Calculated properties

At the r2SCAN+U level, monoclinic RbFeS₄O₆ [C2/m] shows a total magnetic moment per atom of 0.00 Bohr magnetons per atom. According to r2SCAN+rVV10, rhombohedral InBi₃Se₆ [R3m] has a total magnetic moment per atom of 0.00 Bohr magnetons per atom. According to r2SCAN+U, Cs5Na4Ce3F18 [Cm] (remark: the magnetic order is undecided) has a total magnetic moment per atom of 0.10 Bohr magnetons per atom. At the r2SCAN+rVV10 level, orthorhombic HgTl₂I₄ [Ama2] shows a total magnetic moment per atom of 0.00 Bohr magnetons per atom. At the r2SCAN level, hexagonal Fe₇B₃ [P6₃mc] shows a total magnetic moment per atom of 1.61 Bohr magnetons per atom. According to r2SCAN+rVV10, rhombohedral BaLiI₃ [R-3c] has a total magnetic moment per atom of 0.00 Bohr magnetons per atom. At the r2SCAN+U level, tetragonal Mn₂LaAsF₄ [I-4m2] shows a total magnetic moment per atom of 0.00 Bohr magnetons per atom. At the r2SCAN level, monoclinic AgBaF₆ [C2/m] shows a total magnetic moment per atom of 0.00 Bohr magnetons per atom.